Q: What does DFT-r2SCAN give for P at the Σ3(110) twist GB in bcc Mo (Mo-site substitution, solute areal density 4.75 nm⁻²) (remark: the solute changed the boundary's structure)?
A: The minimum P-Mo internuclear distance is 2.60 Å, the nearest-neighbor P-P distance (shortest) is 2.73 Å, the Bader-analysis charge state of the phosphorus solute (negative = electrons gained) is -0.84 e and the extra boundary-normal displacement of the grains compared with the clean boundary (positive = expansion) is -0.15 Å.